(010) orthorhombic titanium diarsenide surface in Pnnm, no. 58, film 9.8 angstroms in thickness by PBEsol -> density of states within about 0.2 eV of the Fermi level 0.698 states/eV per atom